{"formula": "Cs₄Cd₂GeSiTe₈", "sg": "Pca2₁", "case": "temperature: 300", "xc": "Boltzmann equation in r²SCAN+rVV10", "κl,avg (300 K, phonon BTE, r2SCAN) [W m-1 K-1]": 0.23, "average frequency-normalised phonon broadening at room temperature from r2SCAN including dispersion interactions [%]": 5.9, "relative coherence contribution to the lattice thermal conductivity at room temperature (dispersion-corrected r2SCAN) [%]": 64}
{"formula": "Ti10O13N3", "sg": "Cmcm", "xc": "r2SCAN", "remark": "the magnetic order is undecided", "largest atomic magnetic moment [Bohr magnetons]": 0.28, "volume magnetization μ0M [T]": 0.05, "abs((N_↑ − N_↓)/(N_↑ + N_↓)) at EF [%]": 49, "energy gain of the FM state over the most stable alternative spin configuration [meV per magnetic atom]": 0.0}